Computed values

| Compound | System | Theory | Remark | Result |
|---|---|---|---|---|
| rutile GeO2 (P42/mnm) with Nb on 4.17% of the Ge sites (1.5×10²¹ cm⁻³) | periodic array of neutral dopants, at the undoped r2SCAN lattice, no spin-orbit coupling | r2SCAN | not checked against measurements | scattering potential of the dopant for conduction electrons (product of cell volume and r.m.s. matrix element, wave vector change 0.73 Å⁻¹, 1.54 eV from the band edge) 26 eV Å³ |
| CdTe (F-43m) with Br on 6.25% of the Te sites (9.0×10²⁰ cm⁻³) | periodic array of neutral dopants, at the undoped r2SCAN+rVV10 lattice, no spin-orbit coupling | HSE06 on r2SCAN geometries | not checked against measurements | scattering potential of the dopant for conduction electrons (product of cell volume and r.m.s. matrix element, wave vector change 0.96 Å⁻¹, 1.06 eV from the band edge) 84 eV Å³ |
| substitutionally Te-doped InAlP$_{2}$ (P-4m2, 1.56% of P sites, 3.4×10²⁰ cm⁻³) | ordered alloy, periodic array of neutral dopants, at the undoped r2SCAN lattice, no spin-orbit coupling | r2SCAN | not checked against measurements | scattering potential of the dopant for conduction electrons (product of cell volume and r.m.s. matrix element, wave vector change 1.11 Å⁻¹, 0.14 eV from the band edge) 98 eV Å³ |
| anatase TiO$_{2}$ (I41/amd) doped with Ce on 1.56% of the Ti sites (4.6×10²⁰ cm⁻³) | periodic array of neutral dopants, at the undoped r2SCAN lattice, no spin-orbit coupling | r2SCAN | not checked against measurements | scattering potential of the dopant for conduction electrons (product of cell volume and r.m.s. matrix element, wave vector change 0.66 Å⁻¹, 0.12 eV from the band edge) 67 eV Å³ |